Simulation summary

Task: estimate the r²SCAN on HSE06 geometries result for the Al_La-V_O complex in hexagonal lanthanum oxide [P-3m1] (charge +1, spin 1/2, on the O site with 6 La at a mean 2.73 Å, about Cs symmetry, nucleus: La with 6 O at 2.34 to 2.77 Å, 3.89 Å from the atom with the most spin, mean of 2 alike) (remark: the isotropic part lacks core polarization).
Answer: isotropic ¹³⁹La hyperfine coupling a 207 MHz and axial ¹³⁹La hyperfine coupling b (A∥ = a + 2b) 23.6 MHz